First-principles data

- copper niobium oxide (CuNbO3) (space group C2/m, monoclinic): r²SCANh formation energy per atom -2.17 eV per atom
- AlSiCN (space group Pmc2_1, orthorhombic): r2SCAN formation energy per atom -0.84 eV per atom
- titanium tungsten nitride (TiWN2) (space group P4/mmm, tetragonal): r2SCAN formation energy per atom -0.90 eV per atom
- CuGa2AsTe2 (space group I-4m2): r²SCAN+rVV10 formation energy per atom -0.34 eV per atom
- gallium vanadium oxide (Ga2VO4) (space group Imma, orthorhombic): r²SCAN+U formation energy per atom -2.17 eV per atom
- lead yttrium oxide (PbY2O2) (space group I4/mmm, tetragonal): r2SCAN formation energy per atom -2.80 eV per atom
- samarium chromium sulfide (SmCrS3) (space group Pnma, orthorhombic): r2SCAN formation energy per atom -1.73 eV per atom
- Co9Se8 (space group Fm-3m): r2SCAN formation energy per atom -0.20 eV per atom; vs expt.: formation enthalpy -617.6 kJ/mol (298.15 K, direct synthesis calorimetry)
- iron gallium silicide (Fe2GaSi) (space group P4/mmm, tetragonal): r2SCAN formation energy per atom -0.06 eV per atom
- AlGa2AsSe3 (space group Cm, monoclinic): r²SCAN+rVV10 formation energy per atom -0.70 eV per atom
- ilmenite CdTiO3 (space group R-3): r2SCAN formation energy per atom -2.55 eV per atom; vs expt.: formation enthalpy -1186.6 kJ/mol (hexagonal, 298 K)
- scandium tin antimonide (Sc2SnSb) (space group R-3m, rhombohedral): r2SCAN formation energy per atom -0.78 eV per atom
- antifluorite Rb2O (space group Fm-3m): r2SCAN formation energy per atom -1.06 eV per atom; vs expt.: formation enthalpy -339 kJ/mol (298 K)
- MoNd2Te4O14 (space group P-1, triclinic): r²SCAN+rVV10 formation energy per atom -2.04 eV per atom
- rubidium thallium oxide (RbTlO2) (space group R-3m, rhombohedral): r2SCAN formation energy per atom -1.12 eV per atom
- gallium selenide (Ga3Se) (space group R-3m, rhombohedral): r2SCAN formation energy per atom -0.12 eV per atom
- magnesium zirconium oxide (Mg2ZrO4) (space group P4_322, tetragonal): r2SCAN formation energy per atom -3.24 eV per atom
- scandium nickel phosphide (ScNi5P2) (space group Immm, orthorhombic): r2SCAN formation energy per atom -0.71 eV per atom
- Co3Ni intermetallic (space group P6_3/mmc, hexagonal): r2SCAN formation energy per atom -0.02 eV per atom
- calcium zirconium oxide (Ca2Zr3O8) (space group C2/m, monoclinic): r2SCAN formation energy per atom -3.57 eV per atom
- Al2SbAs (space group I-42d, tetragonal): vdW-DF-cx formation energy per atom -0.29 eV per atom
- lanthanum tritelluride (space group Cmcm, orthorhombic): optB86b-vdW formation energy per atom -1.11 eV per atom
- TbAgGa2 intermetallic (space group Pnma, orthorhombic): r2SCAN formation energy per atom -0.57 eV per atom
- 2H-niobium disulphide: r²SCAN+rVV10 formation energy per atom -1.23 eV per atom; vs expt.: NbS2 (phase not stated): formation enthalpy -356 kJ/mol (298.15 K)